Computed values

cubic ordered Sn$_{0.5}$Ge$_{0.5}$ [F$\bar{4}$3m], -1.5% biaxial (110) strain at constant perpendicular cell length by DFT (LDA) → mean density of states in a window of roughly ±0.2 eV centred on E$_{F}$ 0.035 states/eV per atom, strain energy 5.478 meV per atom, mean in-plane normal stress in the tension-positive convention -2.155 GPa
tetragonal Ga$_{2}$InN$_{3}$ [I$\bar{4}$m2] by DFT-r2SCAN → calculated lowest direct bandgap 1.019 eV
Ge3Si [P3m1], -1% uniaxial strain along [0001] by PET-MAD-S 1.6 (machine-learned potential) → softest optical mode frequency at q = 0 (negative if unstable) 71.13 1/cm
rhombohedral BiLi$_{2}$NbO$_{6}$ [R3] by DFT-PBE → hole effective mass m$_{h}$* harmonically averaged over directions 2.445 mₑ
trigonal C$_{3}$GeSn$_{4}$ [P3m1], at p = 2 GPa by DFT (LDA) → V/N 18 Å3/atom
rock-salt AgCl [Fm-3m] by GW (G₀W₀@LDA) → calculated band gap 2.4 eV [lab value: band gap 3.2 eV (indirect)]
WMoSe4, sheet, -1.6% biaxial strain in its plane by optB86b-vdW → hole effective mass m$_{h}$* harmonically averaged over directions 0.560 mₑ
monoclinic ordered Zn$_{0.5}$Cd$_{0.5}$Bi$_{2}$O$_{6}$ [Pm], +1.6% biaxial (100) strain at constant perpendicular cell length by PET-OMat-S+D3(BJ) (machine-learned potential) → strain energy 4.384 meV per atom, mean in-plane normal stress in the tension-positive convention 2.996 GPa
trigonal ordered CdS$_{0.75}$Te$_{0.25}$ [P3m1], (0001) plane strained biaxially by -3.6% by Stillinger-Weber (force field) (remark: without LO-TO splitting) → ω$_{max}$(Γ) 385 1/cm
orthorhombic Al$_{12}$MoNbTi$_{2}$ [Pmmm], (100) plane strained biaxially by -1% by PW91 → mean density of states in a window of roughly ±0.4 eV centred on E$_{F}$ 0.303 states/eV per atom
rhombohedral BiScSe$_{2}$Te [R3m] by PBE+D3(BJ) → B$_{0}$ 39 GPa
orthorhombic PtSi$_{2}$Zr [Pmc2$_{1}$] by WC → mean density of states in a window of roughly ±0.2 eV centred on E$_{F}$ 0.500 states/eV per atom